rutile (titanium dioxide), La_Ti, La doping level: 6.25% by r²SCAN => cell parameter a 4.647 angstrom, c-axis lattice parameter 3.018 angstrom, average of the 6 shortest interatomic distances from the doping site 2.315 angstrom, lattice volume change on a per-atom basis 4.418 %
half-Heusler RhMnSb (110), film 4.2 angstroms in thickness by r²SCAN => E_surf 1.19 J/m2
cubic AlZnIr2 (110) [#225], film 12.7 angstroms in thickness by HSE06 (remark: doubtful: it includes the strain energy of another functional's geometry) => E_surf 2.40 J/m2
tetragonal In3S4 [#141], Ga_In (6-fold site), substituted fraction x = 1/12 by PBEsol => cell parameter a 7.729 angstrom, c-axis lattice parameter 10.89 angstrom, average of the 6 shortest interatomic distances from the doping site 2.527 angstrom, lattice volume change on a per-atom basis -1.991 %